Computed values

compound & case & method & remark & result \\
\hline
amorphous In-Ga mixed oxide with a molar In-to-Ga ratio of 1:2 & O atom (bonded to 3 Ga; 1.90 Å from the defect) at an O vacancy holding one H (charge -1; as H on metal; the missing O was bonded to 1 In and 3 Ga; nearest metals Ga at 1.7 Å, Ga at 1.9 Å, Ga at 2.2 Å, In at 2.5 Å and Ga at 3.4 Å) & HSE06 on r2SCAN geometries & such values missed their lab check; a learned potential made the glass; it may ionize in a larger cell; metals trap two of the electrons, and in HSE06 such forms are almost never as stable as charge +1 & ¹⁷O quadrupole coupling constant (C_Q) 5.89 MHz \\
amorphous Ga-Zn mixed oxide with a molar Ga-to-Zn ratio of 5:1 & O atom (bonded to 3 Ga; 2.68 Å from the defect) at an O vacancy (charge 0; the missing O was bonded to 3 Ga; nearest metals Ga at 1.4 Å, Ga at 1.6 Å, Ga at 2.6 Å, Ga at 3.3 Å and Ga at 3.3 Å) & LAK on r2SCAN geometries & such values missed their lab check; a learned potential made the glass; includes a lasting rearrangement of the glass & ¹⁷O quadrupole coupling constant (C_Q) 3.97 MHz \\
amorphous 1:4:1 indium-gallium-zinc oxide & O atom (bonded to 1 In, 1 Ga and 2 Zn; 3.96 Å from the defect) at an O vacancy holding one H (charge +1; as H on metal; the missing O was bonded to 1 In, 1 Ga and 1 Zn; nearest metals Ga at 1.9 Å, In at 2.1 Å, Zn at 2.2 Å, Ga at 3.5 Å and Zn at 3.6 Å) & r2SCAN meta-GGA & such values missed their lab check; a learned potential made the glass & ¹⁷O quadrupole coupling constant (C_Q) -1.97 MHz; electric-field-gradient (EFG) asymmetry η 0.62 \\
amorphous In-Ga mixed oxide with a molar In-to-Ga ratio of 1:5 & O atom (bonded to 1 In and 2 Ga; 3.92 Å from the defect) at an O vacancy (charge 0; the missing O was bonded to 3 Ga; nearest metals Ga at 1.9 Å, Ga at 2.2 Å, Ga at 2.4 Å, Ga at 2.6 Å and Ga at 3.9 Å) & r2SCAN meta-GGA & such values missed their lab check; a learned potential made the glass & ¹⁷O quadrupole coupling constant (C_Q) 6.14 MHz; electric-field-gradient (EFG) asymmetry η 0.49 \\
amorphous In-Zn mixed oxide with a molar In-to-Zn ratio of 1:5 & O atom (bonded to 3 Zn; to 1 In and 3 Zn without the defect; 1.64 Å from the defect) at interstitial H (charge -1; as a hydroxyl; nearest metals Zn at 2.3 Å, Zn at 2.3 Å, Zn at 2.5 Å, Zn at 2.5 Å and In at 2.6 Å) & r2SCAN meta-GGA & such values missed their lab check; a learned potential made the glass; it may ionize in a larger cell; metals trap two of the electrons, and in HSE06 such forms are almost never as stable as charge +1; the sign means little, as η is near 1 & ¹⁷O quadrupole coupling constant (C_Q) 3.23 MHz; electric-field-gradient (EFG) asymmetry η 1 \\
amorphous 3:1:1 indium-gallium-zinc oxide & O atom (bonded to 3 In; 3.69 Å from the defect) at an O vacancy holding one H (charge -1; as H on metal; the missing O was bonded to 2 In and 2 Zn; nearest metals Zn at 1.7 Å, In at 1.9 Å, Zn at 2.2 Å, In at 2.4 Å and Zn at 3.3 Å) & r2SCAN meta-GGA & such values missed their lab check; a learned potential made the glass; it may ionize in a larger cell; metals trap two of the electrons, and in HSE06 such forms are almost never as stable as charge +1 & ¹⁷O quadrupole coupling constant (C_Q) 5.06 MHz; electric-field-gradient (EFG) asymmetry η 0.15 \\
amorphous In-Ga-Zn oxide (In:Ga:Zn = 4:2:3) & O atom (neighbours Ga at 1.93 Å (which has 5 O), In at 2.12 Å (6 O), In at 2.27 Å (5 O), Zn at 2.31 Å (4 O); 2.5 Å from the defect) at an O vacancy with one H 2.8 Å away (charge -1; as H on metal; the missing O was bonded to 3 In; the metals nearest to the vacant site are In at 1.9 Å, In at 2.0 Å, In at 2.5 Å, In at 3.1 Å and In at 3.2 Å) & LAK on r2SCAN geometries & such values missed their lab check; a learned potential made the glass; metals trap two of the electrons, and in HSE06 such forms are almost never as stable as charge +1; the sign means little, as η is near 1 & ¹⁷O quadrupole coupling constant (C_Q) -2.25 MHz; electric-field-gradient (EFG) asymmetry η 0.92 \\
Ga$_{2}$O$_{3}$ in the amorphous state & O atom (bonded to 3 Ga; 2.72 Å from the defect) at an O vacancy (charge 0; the missing O was bonded to 3 Ga; nearest metals Ga at 1.4 Å, Ga at 1.6 Å, Ga at 2.3 Å, Ga at 3.1 Å and Ga at 3.6 Å) & LAK on r2SCAN geometries & such values missed their lab check; a learned potential made the glass & ¹⁷O quadrupole coupling constant (C_Q) 4.74 MHz \\
InGaZnO$_{4}$ in the amorphous state & O atom (bonded to 2 In and 1 Ga; 2.80 Å from the defect) at interstitial H (charge -1; as H on metal; nearest metals Zn at 1.6 Å, In at 1.9 Å, Zn at 2.5 Å, Ga at 3.5 Å and Ga at 3.5 Å) & LAK on r2SCAN geometries & such values missed their lab check; a learned potential made the glass; usually not the lowest form at this charge & ¹⁷O quadrupole coupling constant (C_Q) 5.68 MHz \\
amorphous In-Ga mixed oxide with a molar In-to-Ga ratio of 3:1 & O atom (bonded to 2 In and 2 Ga; 3.62 Å from the defect) at an O vacancy holding one H (charge +1; as H on metal; the missing O was bonded to 4 In; nearest metals In at 1.9 Å, In at 2.3 Å, In at 2.6 Å, In at 2.8 Å and In at 3.3 Å) & LAK on r2SCAN geometries & such values missed their lab check; a learned potential made the glass & ¹⁷O quadrupole coupling constant (C_Q) -2.18 MHz \\
amorphous In-Zn mixed oxide with a molar In-to-Zn ratio of 2:1 & O atom (bonded to 3 In; to 4 In without the defect; 2.61 Å from the defect) at an O vacancy (charge +2; the missing O was bonded to 4 In; nearest metals In at 2.3 Å, In at 2.4 Å, In at 2.5 Å, In at 2.8 Å and Zn at 3.4 Å) & LAK on r2SCAN geometries & such values missed their lab check; a learned potential made the glass & ¹⁷O quadrupole coupling constant (C_Q) 3.79 MHz \\
amorphous Ga-Zn mixed oxide with a molar Ga-to-Zn ratio of 2:1 & O atom (bonded to 2 Ga and 1 Zn; 2.57 Å from the defect) at an O vacancy (charge 0; the missing O was bonded to 2 Ga and 2 Zn; nearest metals Zn at 2.1 Å, Ga at 2.2 Å, Ga at 2.2 Å, Zn at 2.3 Å and Ga at 3.5 Å) & HSE06 on r2SCAN geometries & such values missed their lab check; a learned potential made the glass & ¹⁷O quadrupole coupling constant (C_Q) 5.51 MHz \\
amorphous 2:3:1 indium-gallium-zinc oxide & O atom (bonded to 3 Ga; 3.62 Å from the defect) at an O vacancy holding one H (charge +1; as H on metal; the missing O was bonded to 1 In, 1 Ga and 1 Zn; nearest metals In at 1.7 Å, Zn at 2.1 Å, Ga at 2.4 Å, In at 3.2 Å and In at 3.4 Å) & r2SCAN meta-GGA & such values missed their lab check; a learned potential made the glass; includes a lasting rearrangement of the glass & ¹⁷O quadrupole coupling constant (C_Q) 6.02 MHz; electric-field-gradient (EFG) asymmetry η 0.05 \\
amorphous In-Ga-Zn oxide (In:Ga:Zn = 3:2:1) & O atom (bonded to 3 In and 1 Ga; to 2 In and 1 Zn without the defect; 3.96 Å from the defect) at an O vacancy (charge +2; the missing O was bonded to 1 In and 2 Ga; nearest metals In at 1.9 Å, Ga at 2.2 Å, Ga at 2.7 Å, Ga at 3.4 Å and Ga at 3.5 Å) & LAK on r2SCAN geometries & such values missed their lab check; a learned potential made the glass; includes a lasting rearrangement of the glass; the sign means little, as η is near 1 & ¹⁷O quadrupole coupling constant (C_Q) 2.04 MHz \\
amorphous Ga-Zn mixed oxide with a molar Ga-to-Zn ratio of 1:1 & O atom (bonded to 2 Ga and 1 Zn; 3.77 Å from the defect) at an O vacancy (charge 0; the missing O was bonded to 1 Ga and 2 Zn; nearest metals Ga at 1.5 Å, Zn at 1.8 Å, Zn at 2.1 Å, Ga at 2.8 Å and Ga at 3.3 Å) & r2SCAN meta-GGA & such values missed their lab check; a learned potential made the glass & ¹⁷O quadrupole coupling constant (C_Q) 4.62 MHz; electric-field-gradient (EFG) asymmetry η 0.36 \\
amorphous 2:1:2 indium-gallium-zinc oxide & O atom (bonded to 2 In and 1 Zn; 3.02 Å from the defect) at interstitial H (charge -1; as H on metal; nearest metals Zn at 1.6 Å, Ga at 2.9 Å, In at 3.0 Å, Zn at 3.0 Å and In at 3.5 Å) & r2SCAN meta-GGA & such values missed their lab check; a learned potential made the glass; usually not the lowest form at this charge & ¹⁷O quadrupole coupling constant (C_Q) 4.37 MHz; electric-field-gradient (EFG) asymmetry η 0.64 \\
amorphous In-Ga-Zn oxide (In:Ga:Zn = 5:1:6) & O atom (bonded to 2 In, 1 Ga and 1 Zn; 3.28 Å from the defect) at interstitial H (charge +1; as a hydroxyl; nearest metals In at 2.5 Å, In at 2.6 Å, In at 2.7 Å, Ga at 2.7 Å and Zn at 3.0 Å) & HSE06 on r2SCAN geometries & such values missed their lab check; a learned potential made the glass & ¹⁷O quadrupole coupling constant (C_Q) -2.30 MHz \\
amorphous Ga-Zn mixed oxide with a molar Ga-to-Zn ratio of 1:2 & O atom (bonded to 1 Ga and 2 Zn; 3.94 Å from the defect) at interstitial H (charge -1; as a hydroxyl; nearest metals Ga at 2.3 Å, Ga at 2.5 Å, Ga at 2.5 Å, Zn at 3.0 Å and Zn at 3.5 Å) & HSE06 on r2SCAN geometries & such values missed their lab check; a learned potential made the glass; metals trap two of the electrons, and in HSE06 such forms are almost never as stable as charge +1 & ¹⁷O quadrupole coupling constant (C_Q) 5.33 MHz \\
amorphous 2:1:1 indium-gallium-zinc oxide & O atom (bonded to 2 In and 1 Ga; 3.97 Å from the defect) at an O vacancy holding two H (charge 0; as two H on metals; the missing O was bonded to 3 In; nearest metals In at 1.9 Å, In at 2.1 Å, In at 2.3 Å, In at 3.1 Å and Ga at 3.4 Å) & HSE06 on r2SCAN geometries & such values missed their lab check; a learned potential made the glass; the sign means little, as η is near 1 & ¹⁷O quadrupole coupling constant (C_Q) 4.08 MHz \\
amorphous 10:1:1 indium-gallium-zinc oxide & O atom (bonded to 3 In and 1 Zn; 3.08 Å from the defect) at an O vacancy (charge +2; the missing O was bonded to 3 In and 1 Zn; nearest metals In at 2.0 Å, Zn at 2.2 Å, In at 2.2 Å, In at 2.9 Å and Zn at 3.1 Å) & HSE06 on r2SCAN geometries & such values missed their lab check; a learned potential made the glass; includes a lasting rearrangement of the glass & ¹⁷O quadrupole coupling constant (C_Q) 1.20 MHz \\
amorphous 1:2:1 indium-gallium-zinc oxide & O atom (bonded to 2 Ga and 1 Zn; to 2 Ga and 2 Zn without the defect; 2.82 Å from the defect) at an O vacancy (charge +2; the missing O was bonded to 2 Ga and 1 Zn; nearest metals Ga at 2.5 Å, Zn at 2.7 Å, Ga at 2.7 Å, Ga at 2.9 Å and Ga at 3.1 Å) & LAK on r2SCAN geometries & such values missed their lab check; a learned potential made the glass & ¹⁷O quadrupole coupling constant (C_Q) 1.87 MHz \\
amorphous Ga-Zn mixed oxide with a molar Ga-to-Zn ratio of 1:5 & O atom (bonded to 1 Ga and 2 Zn at 1.85 to 1.93 Å), defect-free, melt-quenched sample 6 & HSE06 on r2SCAN geometries & such values missed their lab check; a learned potential made the glass & ¹⁷O quadrupole coupling constant (C_Q) 3.55 MHz \\
amorphous 4:1:1 indium-gallium-zinc oxide & O atom (bonded to 2 In and 2 Zn; 3.73 Å from the defect) at an O vacancy holding two H (charge +2; as one H on metal and a hydroxyl; the missing O was bonded to 4 In; nearest metals In at 2.1 Å, In at 2.3 Å, In at 2.5 Å, In at 2.6 Å and Ga at 3.3 Å) & LAK on r2SCAN geometries & such values missed their lab check; a learned potential made the glass & ¹⁷O quadrupole coupling constant (C_Q) 2.77 MHz \\
amorphous In-Zn mixed oxide with a molar In-to-Zn ratio of 1:1 & O atom (bonded to 3 In and 2 Zn at 2.06 to 2.31 Å), defect-free, melt-quenched sample 6 & r2SCAN meta-GGA & such values missed their lab check; a learned potential made the glass & ¹⁷O quadrupole coupling constant (C_Q) -0.57 MHz; electric-field-gradient (EFG) asymmetry η 0.78 \\